Within r²SCAN+rVV10, monoclinic KO4SmZr in Pc is found to have a mean atomic volume of 18.2 Å³/atom.